Computed values

DFT (r2SCAN) run on monoclinic ZrHf3C2 (space group Pm), +1% uniaxial strain along [010] finished: density of states within about 0.2 eV of the Fermi level = 0.566 states/eV per atom, energy relative to the unstrained cell = 1.329 meV/atom, uniaxial stress, positive in tension = 2.208 GPa
AM05 run on tetragonal PbCo2Ce2GeH2 (space group P4mm) finished: density of states within about 0.2 eV of the Fermi level = 1.877 states/eV per atom, spin polarisation near the Fermi level = 37.29 %, largest spin moment on one atom = 0.356 μB
AM05 run on TiPd2Al (space group P63/mmc) finished: density of states within about 0.2 eV of the Fermi level = 0.749 states/eV per atom
SCAN run on hexagonal Pb2Ba (space group P6/mmm) finished: density of states within about 0.2 eV of the Fermi level = 0.558 states/eV per atom, mean Fermi velocity = 6.221 10⁵ m/s
AM05 run on tetragonal Al3NiRu2 (space group P4/mmm), -0.8% uniaxial strain along [001] finished: density of states within about 0.2 eV of the Fermi level = 0.580 states/eV per atom, energy relative to the unstrained cell = 0.779 meV/atom, uniaxial stress, positive in tension = -2.094 GPa
AM05 run on orthorhombic CrB (space group Cmcm), +4.5% shear strain between [001] and [010] finished: density of states within about 0.2 eV of the Fermi level = 0.670 states/eV per atom, mean Fermi velocity = 3.399 10⁵ m/s, energy relative to the unstrained cell = 12.51 meV/atom, shear stress = 10.88 GPa
r2SCAN+rVV10 run on tetragonal ScCaSb2 (space group I4/mmm), +3.6% biaxial strain in the (001) plane, other dimensions held finished: density of states within about 0.2 eV of the Fermi level = 0.669 states/eV per atom, energy relative to the unstrained cell = 21.20 meV/atom, mean in-plane stress, positive in tension = 3.074 GPa
AM05 run on TiNbSn2As2 (space group P4mm), +4.5% biaxial strain in the (001) plane finished: density of states within about 0.2 eV of the Fermi level = 0.481 states/eV per atom
mBEEF run on Ru3Co5 (space group Cmmm) finished: density of states within about 0.2 eV of the Fermi level = 1.010 states/eV per atom, spin polarisation near the Fermi level = 1.00 %, largest spin moment on one atom = 1.967 μB
hybrid DFT (HSE06) run on orthorhombic Pb3Sn (space group Pmmn), on the lattice of GePb3 finished: density of states within about 0.2 eV of the Fermi level = 0.137 states/eV per atom
DFT (LDA) run on cubic CoMn (space group Pm-3m), +1.5% uniaxial strain along [001] finished: density of states within about 0.2 eV of the Fermi level = 1.043 states/eV per atom, mean Fermi velocity = 2.868 10⁵ m/s, spin polarisation near the Fermi level = 76.18 %, largest spin moment on one atom = 2.502 μB, magnetocrystalline anisotropy (positive for an easy axis) = 0.016 meV/atom, magnetocrystalline anisotropy per volume (positive for an easy axis) = 0.237 MJ/m³
rev-vdW-DF2 run on orthorhombic WMoHfN3 (space group Imm2) finished: density of states within about 0.2 eV of the Fermi level = 0.539 states/eV per atom
DFT (LDA) run on tetragonal Co2RuMgC (space group P4/mmm), -3% biaxial strain in the (001) plane finished: density of states within about 0.2 eV of the Fermi level = 0.847 states/eV per atom, largest spin moment on one atom = 0.000 μB, energy relative to the unstrained cell = 36.26 meV/atom, mean in-plane stress, positive in tension = -19.15 GPa
mTASK run on rhombohedral SnIn2AgAu2 (space group R3m), -3.6% biaxial strain in the (0001) plane, other dimensions held finished: density of states within about 0.2 eV of the Fermi level = 0.275 states/eV per atom
DFT-PBEsol run on tetragonal Cu2RhTi (space group I4/mmm), +3% uniaxial strain along [100] finished: density of states within about 0.2 eV of the Fermi level = 0.429 states/eV per atom, mean Fermi velocity = 3.747 10⁵ m/s, energy relative to the unstrained cell = 4.266 meV/atom, uniaxial stress, positive in tension = 3.922 GPa
hybrid DFT (HSE06) run on A15 SnV3, -1.2% uniaxial strain along [111] finished: density of states within about 0.2 eV of the Fermi level = 0.810 states/eV per atom, energy relative to the unstrained cell = 0.033 meV/atom, uniaxial stress, positive in tension = -0.227 GPa
DFT (r2SCAN) run on orthorhombic RuLaSi2 (space group Cmcm) finished: density of states within about 0.2 eV of the Fermi level = 0.403 states/eV per atom, shear modulus (Hill average) = 70.68 GPa, Young's modulus (Hill average) = 176.4 GPa, Poisson's ratio (Hill average) = 0.248, longitudinal speed of sound in a polycrystal = 5.737 km/s, transverse speed of sound in a polycrystal = 3.323 km/s
r2SCAN+rVV10 run on WPBi (space group I4/mmm) finished: density of states within about 0.2 eV of the Fermi level = 0.477 states/eV per atom
r2SCAN+rVV10 run on A15 IrCr3, -1.5% biaxial strain in the (001) plane finished: density of states within about 0.2 eV of the Fermi level = 1.389 states/eV per atom, energy relative to the unstrained cell = 9.600 meV/atom, mean in-plane stress, positive in tension = -8.599 GPa
DFT (r2SCAN) run on Cd3In (space group Pm-3m), +1.6% biaxial strain in the (001) plane finished: density of states within about 0.2 eV of the Fermi level = 0.333 states/eV per atom, mean Fermi velocity = 14.50 10⁵ m/s, mean in-plane stress, positive in tension = 1.330 GPa
DFT (LDA) run on tetragonal InAu2AgSb2 (space group P-4m2) finished: density of states within about 0.2 eV of the Fermi level = 0.342 states/eV per atom
SOGGA run on L12 GaFe3, spins up-up-down finished: density of states within about 0.2 eV of the Fermi level = 1.221 states/eV per atom, mean Fermi velocity = 1.830 10⁵ m/s, spin polarisation near the Fermi level = 5.82 %, largest spin moment on one atom = 1.914 μB, energy relative to the parallel start = 237.5 meV per Fe atom; vs observed: GaFe3 (Fm-3m): ordered moment 1.5 μB (for Fe, 298 K, site A)
DFT-PBEsol run on tetragonal Cu3Ni4Fe (space group P4/mmm) finished: density of states within about 0.2 eV of the Fermi level = 0.968 states/eV per atom, spin polarisation near the Fermi level = -30.59 %, largest spin moment on one atom = 2.531 μB
v2-sregTM run on AlB2-type MoB2, +1% uniaxial strain along [1-100], other dimensions held finished: density of states within about 0.2 eV of the Fermi level = 0.503 states/eV per atom, mean Fermi velocity = 6.359 10⁵ m/s
DFT (LDA) run on trigonal GaVMoC (space group P-3m1) finished: density of states within about 0.2 eV of the Fermi level = 0.518 states/eV per atom
OFR2 run on ScFeNiGe2 (space group I-4m2) finished: density of states within about 0.2 eV of the Fermi level = 0.560 states/eV per atom
DFT (LDA) run on tetragonal CoFeTi2 (space group P4/mmm), on the lattice of Ti2FeIr finished: density of states within about 0.2 eV of the Fermi level = 1.004 states/eV per atom, mean Fermi velocity = 2.513 10⁵ m/s, spin polarisation near the Fermi level = 8.05 %, largest spin moment on one atom = 0.443 μB
TASK run on TiNi2Si6 (space group P-3m1), -2% biaxial strain in the (0001) plane finished: density of states within about 0.2 eV of the Fermi level = 0.294 states/eV per atom
DFT-PBEsol run on cubic Li7Pt (space group Fm-3m), on the lattice of PtAg7 finished: density of states within about 0.2 eV of the Fermi level = 0.369 states/eV per atom
vdW-DF3-opt2 run on 2H-TaS2 finished: density of states within about 0.2 eV of the Fermi level = 0.795 states/eV per atom
DFT (LDA) run on trigonal ZnGeSe (space group P3m1) finished: density of states within about 0.2 eV of the Fermi level = 0.312 states/eV per atom, mean Fermi velocity = 8.269 10⁵ m/s, shear modulus (Hill average) = 35.97 GPa, Young's modulus (Hill average) = 92.00 GPa, elastic constant C11 = 112.8 GPa, elastic constant C12 = 31.53 GPa
r2SCAN+rVV10 run on MoMn2Ga (space group Fm-3m) (remark: doubtful) finished: density of states within about 0.2 eV of the Fermi level = 0.456 states/eV per atom, mean Fermi velocity = 3.617 10⁵ m/s, spin polarisation near the Fermi level = -24.09 %, largest spin moment on one atom = 3.451 μB